Relaxed structures from a DFT study of the aqueous cleavage of the Si-O bond of Si(OH)3-OSn(OH)3 (a cluster model of a silicate of Sn) by OH⁻; 3 further explicit waters

They can include metastable forms and fragments. Learned potentials proposed many of the starting structures.

An intermediate (13 H, 11 O, 1 Si and 1 Sn atoms, charge -1, singlet), relaxed in B3LYP-D4 in a continuum of water:
26
pbc="F F F"
O -0.191 -3.262 0.848
Sn -0.2 -1.275 1.284
O -0.245 0.993 1.609
O -2.168 -1.152 0.727
O 0.159 -0.679 -0.748
Si -0.461 0.677 -1.92
O 0.519 -0.094 -3.045
O 0.293 1.777 -0.846
O -0.922 1.885 -3.075
O 1.836 -1.091 1.473
O -2.022 0.269 -1.539
O -0.592 -1.44 3.282
O 2.881 1.02 0.079
H 0.699 -3.627 0.969
H -1.116 1.322 1.887
H -2.704 -0.735 1.419
H 0.506 0.348 -3.906
H -0.043 1.438 0.733
H -1.725 2.368 -2.837
H 2.093 -1.17 2.405
H -2.147 -0.296 -0.733
H -0.317 -0.64 3.756
H 2.055 1.372 -0.307
H 0.203 2.701 -1.123
H 1.046 -0.965 -1.013
H 2.562 0.257 0.621

The products' complex (13 H, 11 O, 1 Si and 1 Sn atoms, charge -1, singlet), relaxed in B3LYP-D4 in a continuum of water:
26
pbc="F F F"
O 0.295 -3.146 0.877
Sn 0.104 -1.443 -0.248
O 0.419 0.37 -1.242
O -0.114 -2.429 -2.031
O -1.936 -1.213 -0.047
Si -1.834 2.227 0.827
O -2.982 1.067 0.739
O -2.656 3.588 1.231
O -0.726 1.9 1.988
O 0.519 -0.35 1.447
O 3.017 0.916 -0.861
O 2.394 -1.675 -0.546
O -1.091 2.458 -0.615
H 0.107 -3.922 0.327
H 0.313 0.224 -2.196
H 0.745 -2.741 -2.354
H -2.641 0.173 0.427
H -2.154 4.406 1.357
H -0.214 1.048 1.835
H 0.519 -0.93 2.224
H 3.147 1.396 -0.029
H -2.404 -1.593 -0.806
H 2.81 -2.154 0.19
H 2.032 0.902 -1.006
H 2.83 -0.779 -0.589
H -0.5 1.7 -0.9

The reactants' complex (13 H, 11 O, 1 Si and 1 Sn atoms, charge -1, singlet), relaxed in B3LYP-D4 in a continuum of water:
26
pbc="F F F"
O 0.523 -2.456 2.396
Sn 0.188 -0.758 1.303
O -1.039 -0.007 2.752
O 1.117 -1.613 -0.316
O -0.384 0.791 0.016
Si 0.376 2.111 -0.537
O -0.586 3.453 -0.539
O 0.744 1.945 -2.125
O 1.699 2.422 0.385
O 1.856 0.297 1.938
O -1.673 -1.861 0.506
O 1.112 -0.651 -2.786
O -2.288 -0.28 -1.549
H 0.246 -2.323 3.315
H -1.404 0.841 2.456
H 1.298 -2.555 -0.174
H -0.767 3.864 0.318
H 0.893 1.01 -2.43
H 1.898 1.673 1.023
H 2.662 -0.22 1.786
H -1.884 -0.584 -2.376
H -2.393 -1.862 1.158
H 0.337 -1.002 -3.249
H 1.086 -1.068 -1.876
H -1.576 0.238 -1.088
H -2.038 -1.406 -0.306
